Simulation summary

[rev-vdW-DF2] rhombohedral antimony(III) telluride (Sb2Te3) in R-3m (remark: doubtful): density of states within about 0.2 eV of the Fermi energy = 0.272 states/eV per atom
[LDA] In3GaO in Pm-3m, on the lattice of Y3GaO: density of states within about 0.2 eV of the Fermi energy = 0.545 states/eV per atom
[HSE06] tetragonal FeRh4AuGa2 in P4/mmm, -3% isotropic strain within the (001) plane: density of states within about 0.2 eV of the Fermi energy = 0.400 states/eV per atom, spin polarisation in the vicinity of the Fermi level = -9.92 %, largest local spin magnetic moment μ_spin = 3.613 μ_B
[r2SCAN+D3(BJ)] Bi3Se4 in R-3m, -2% biaxial strain in the (0001) plane: density of states within about 0.2 eV of the Fermi energy = 0.408 states/eV per atom, elastic strain energy = 5.572 meV/atom, direction-averaged in-plane stress σip (positive for tension) = -1.404 GPa
[PBEsol] tetragonal Sr2RhMnN in P4/mmm: density of states within about 0.2 eV of the Fermi energy = 0.744 states/eV per atom, spin polarisation in the vicinity of the Fermi level = -39.70 %, shear modulus (VRH average) = 34.08 GPa, Young's modulus (Voigt–Reuss–Hill average) = 87.13 GPa, c11 = 106.1 GPa, c12 = 13.61 GPa
[rSCAN] rhombohedral In3Al2N4Sb in R3m: density of states within about 0.2 eV of the Fermi energy = 0.110 states/eV per atom
[r2SCAN] VSnPtTe6 in Cm: density of states within about 0.2 eV of the Fermi energy = 0.398 states/eV per atom, spin polarisation in the vicinity of the Fermi level = 20.15 %, largest local spin magnetic moment μ_spin = 1.926 μ_B
[PBEsol] CoAgCu3 in R3m, -1% biaxial strain in the (0001) plane: density of states within about 0.2 eV of the Fermi energy = 0.567 states/eV per atom, spin polarisation in the vicinity of the Fermi level = -46.38 %, largest local spin magnetic moment μ_spin = 1.565 μ_B, elastic strain energy = 2.839 meV/atom, direction-averaged in-plane stress σip (positive for tension) = -3.490 GPa
[optPBE-vdW] infinite-layer LaNiO2, under uniaxial strain of +2.4% in the [001] direction: density of states within about 0.2 eV of the Fermi energy = 0.322 states/eV per atom, average Fermi velocity = 4.664 10⁵ m/s, spin polarisation in the vicinity of the Fermi level = -14.19 %, largest local spin magnetic moment μ_spin = 0.157 μ_B
[HSE03] trigonal Ni2CuAl3 in P3m1, lattice parameters set to Ni2AgAl3 values: density of states within about 0.2 eV of the Fermi energy = 0.310 states/eV per atom
[BEEF-vdW] trigonal Cu3Sn4 in P-3m1: density of states within about 0.2 eV of the Fermi energy = 0.356 states/eV per atom
[PBEsol] tetragonal V3Pd2Pt in P4/mmm: density of states within about 0.2 eV of the Fermi energy = 0.850 states/eV per atom
[PBEsol] tetragonal TaGeBi in P4/nmm: density of states within about 0.2 eV of the Fermi energy = 0.332 states/eV per atom
[AM05] Pd2B in Pnnm, -0.8% uniaxial strain along [010]: density of states within about 0.2 eV of the Fermi energy = 0.279 states/eV per atom
[HSE06] cubic NbCo3 in Fm-3m, lattice parameters set to NbCu3 values: density of states within about 0.2 eV of the Fermi energy = 0.744 states/eV per atom, spin polarisation in the vicinity of the Fermi level = -17.21 %, largest local spin magnetic moment μ_spin = 2.252 μ_B
[PBEsol] tetragonal Sc5RuAu4 in P4/mmm: density of states within about 0.2 eV of the Fermi energy = 0.709 states/eV per atom